Calculated properties

| Crystal | Space group | Method | Lowest zone-center optical phonon frequency (negative if imaginary) [cm⁻¹] |
|---|---|---|---|
| TiSi | Cmmm | DFT-PBEsol | 149.2 |